First-principles data

Calculations on trigonal MnO$_6$PbTe in P312 with PET-OMat-S (machine-learned potential) (remark: not the ground state) yield a polycrystalline shear modulus in the Voigt-Reuss-Hill approximation of 46.40 GPa, an E$_{VRH}$ of 120.5 GPa, a C11 of 208.4 GPa, a C12 of 90.62 GPa, a C13 of 57.78 GPa and a C33 of 118.3 GPa. Calculations on tetragonal BGeNi$_4$ in P4/mmm (at the lattice parameters of Ni$_4$BSi) with PET-OMat-S (machine-learned potential) yield a polycrystalline shear modulus in the Voigt-Reuss-Hill approximation of 48.18 GPa, an E$_{VRH}$ of 135.0 GPa, a C11 of 287.2 GPa, a C12 of 183.0 GPa, a C13 of 195.4 GPa and a C33 of 321.1 GPa.